Calculated properties

crystal	case	theory	remark	oxygen-17 quadrupolar coupling C_Q [MHz]
amorphous InGaZnO$_4$ with a low mass density of 4.75 g cm⁻³	O atom (bonded to 1 In, 1 Ga and 1 Zn; 3.51 Å from the defect) at interstitial H (charge +1; as a hydroxyl; nearest metals Zn at 2.6 Å, Zn at 2.6 Å and In at 3.1 Å)	HSE06 on r²SCAN geometries	such values missed their lab check; a learned potential made the glass	5.13